[rev-vdW-DF2] adsorbed AlBr₂ on Al/Sc-terminated Al₃Sc(111) (remark: this method missed its lab check): formation energy with Al(s), HBr(g) and H₂(g) as reference states = -3.38 eV
[hybrid DFT (HSE06)] diamond cubic Si (space group Fd-3m), substitutional Ag impurity, net magnetization 1 μB (q = 0), 2 μB (q = -1) (remark: the spin is unsure; other motions may carry the capture; such barriers missed their lab check, and real ones can be far lower): Eb (Marcus), hole capture, q = -1 = 0.80 eV